{"compound": "Ba1 Ga4 Pd2 Rh1", "space_group": "R-3m", "method": "r2SCAN", "spectral width of the indefinite-permittivity range [eV]": 0.00, "average interband ε₂ between 800 and 2500 nm": 26}
{"compound": "Ti3Al5", "space_group": "Cmmm", "method": "r2SCAN", "spectral width of the indefinite-permittivity range [eV]": 0.00, "average interband ε₂ between 800 and 2500 nm": 40}
{"compound": "Ba3IrC4", "space_group": "C2/m", "method": "r2SCAN", "spectral width of the indefinite-permittivity range [eV]": 0.03, "average interband ε₂ between 800 and 2500 nm": 2.3}
{"compound": "Fe3 Nb2 Pt1", "space_group": "P63/mmc", "method": "r2SCAN", "spectral width of the indefinite-permittivity range [eV]": 0.00, "average interband ε₂ between 800 and 2500 nm": 63}
{"compound": "CaY2Rh3", "space_group": "P4/mmm", "method": "r2SCAN", "spectral width of the indefinite-permittivity range [eV]": 0.00, "average interband ε₂ between 800 and 2500 nm": 28}
{"compound": "Pb1 Pd1 Y1", "space_group": "P-62m", "method": "r2SCAN", "spectral width of the indefinite-permittivity range [eV]": 0.07, "average interband ε₂ between 800 and 2500 nm": 30}
{"compound": "C36 TaZn2", "space_group": "P63/mmc", "method": "r2SCAN", "spectral width of the indefinite-permittivity range [eV]": 0.00, "average interband ε₂ between 800 and 2500 nm": 45}
{"compound": "Al2 Eu1 Pd3", "space_group": "P6/mmm", "method": "r2SCAN", "spectral width of the indefinite-permittivity range [eV]": 0.00, "average interband ε₂ between 800 and 2500 nm": 40}
{"compound": "EuPb2Bi", "space_group": "P4/mmm", "method": "r2SCAN+rVV10", "spectral width of the indefinite-permittivity range [eV]": 0.00, "average interband ε₂ between 800 and 2500 nm": 59}
{"compound": "Al2 Mg5", "space_group": "C2/m", "method": "r2SCAN", "spectral width of the indefinite-permittivity range [eV]": 0.00, "average interband ε₂ between 800 and 2500 nm": 67}
{"compound": "La4TiN5", "space_group": "I4", "method": "r2SCAN", "spectral width of the indefinite-permittivity range [eV]": 0.00, "average interband ε₂ between 800 and 2500 nm": 3.3}
{"compound": "Ga4 Ir3 Sr1", "space_group": "P4/mmm", "method": "r2SCAN", "spectral width of the indefinite-permittivity range [eV]": 0.00, "average interband ε₂ between 800 and 2500 nm": 37}
{"compound": "Ca2 Ge4 Pd3 Pt1", "space_group": "P-4m2", "method": "r2SCAN", "spectral width of the indefinite-permittivity range [eV]": 0.00, "average interband ε₂ between 800 and 2500 nm": 40}
{"compound": "La1 Ru2 Sb2", "space_group": "P4/nmm", "method": "r2SCAN", "spectral width of the indefinite-permittivity range [eV]": 0.00, "average interband ε₂ between 800 and 2500 nm": 30}
{"compound": "In1 Pd5 Zn4", "space_group": "P4/mmm", "method": "r2SCAN", "spectral width of the indefinite-permittivity range [eV]": 0.00, "average interband ε₂ between 800 and 2500 nm": 23}
{"compound": "Nd1 Zn3", "space_group": "Pnma", "method": "r2SCAN", "spectral width of the indefinite-permittivity range [eV]": 0.00, "average interband ε₂ between 800 and 2500 nm": 40}
{"compound": "Al2 Au4 Sr1", "space_group": "I4/mmm", "method": "r2SCAN", "spectral width of the indefinite-permittivity range [eV]": 0.00, "average interband ε₂ between 800 and 2500 nm": 42}
{"compound": "Cu1 Rh2 Zr3", "space_group": "Cmmm", "method": "r2SCAN", "spectral width of the indefinite-permittivity range [eV]": 0.00, "average interband ε₂ between 800 and 2500 nm": 42}
{"compound": "Ni2 Sc1 Y1 Zn1", "space_group": "Imm2", "method": "r2SCAN", "spectral width of the indefinite-permittivity range [eV]": 0.00, "average interband ε₂ between 800 and 2500 nm": 36}
{"compound": "Zr2AgC", "space_group": "Cmcm", "method": "r2SCAN", "spectral width of the indefinite-permittivity range [eV]": 0.00, "average interband ε₂ between 800 and 2500 nm": 30}
{"compound": "As2 Bi1 Pd4 Sr1", "space_group": "P4/mmm", "method": "r2SCAN", "spectral width of the indefinite-permittivity range [eV]": 0.00, "average interband ε₂ between 800 and 2500 nm": 24}
{"compound": "Ni1 Pt2 Sc2", "space_group": "Immm", "method": "r2SCAN", "spectral width of the indefinite-permittivity range [eV]": 0.00, "average interband ε₂ between 800 and 2500 nm": 30}
{"compound": "Be1 Ta1", "space_group": "Cmcm", "method": "r2SCAN", "spectral width of the indefinite-permittivity range [eV]": 0.00, "average interband ε₂ between 800 and 2500 nm": 32}
{"compound": "Ir2 Rh1 Sn1 Y3 Zn2", "space_group": "Amm2", "method": "r2SCAN", "spectral width of the indefinite-permittivity range [eV]": 0.00, "average interband ε₂ between 800 and 2500 nm": 46}